{"formula": "monoclinic CaRuSiO₅", "sg": "C2/c", "xc": "HSE", "calculated VBM–CBM gap [eV]": 1.8}
{"formula": "monoclinic V₃CoNi₂Si₃", "sg": "P2₁/c", "case": "(010) surface", "xc": "r²SCAN", "surface energy [J/m2]": 2.7}
{"formula": "monoclinic NbWO₅", "sg": "P2/m", "xc": "r2SCAN+U", "formation energy from the elements [eV/atom]": -2.5}
{"formula": "orthorhombic TiCu₃Si₃", "sg": "Amm2", "xc": "r²SCAN", "mass density [g/cm³]": 6.03, "decomposition energy ΔEd (compound minus competing phases) [meV/atom]": 36, "cohesion energy [eV/atom]": 4.58, "D(EF) [per eV per atom]": 0.33}
{"formula": "monoclinic Bi₃SbTe₆", "sg": "P2₁/m", "xc": "r2SCAN+rVV10", "total magnetic moment per atom [Bohr magnetons per atom]": 0.0}
{"formula": "hexagonal ZrBeB", "sg": "P6₃/mmc", "xc": "r²SCAN", "formation energy from the elements [eV/atom]": -0.6}
{"formula": "trigonal Bi₂GeSb₂Te₄", "sg": "P3̄m1", "xc": "r2SCAN+D4", "modulus of elasticity in shear [GPa]": 22, "E-modulus [GPa]": 54}
{"formula": "NiScAlS4", "sg": "Cc", "xc": "r2SCAN+rVV10", "maximum local moment m_max [μ_B]": 1.41, "μ_0M_s [T]": 0.00, "min(E_non-FM) − EFM [meV per magnetic atom]": -11}